Simulation summary

PBE0@PBE predicts that the wurtzite AlAs (11-20) surface (P63mc) (4.0 Å thick film) has an ionization energy of 6.53 eV. In experiments on AlAs (F-43m), the ionisation energy is 6 eV.